First-principles data

We ran EAM (force field) on Fe1 Ni5 Pd2 [I4/mmm] and found that its volume per atom is 12.1 Å³/atom.

When Ag1 Cu3 Hg2 S4 Se4 Sn2 [P1] is calculated with PET-OMAD-S (machine-learned potential), the volume per atom is 23.0 Å³/atom.

When the (101) surface of Ti3Mo2Co [P4/mmm] (11.6 Å film) is calculated with r2SCAN, the magnetic moment per atom is 0.12 μ_B/atom.

We ran HSE06 on the (010) surface of Ag2SiSeTe2 [Cmc21] (11.1 Å film) and found that its IP is 5.56 eV.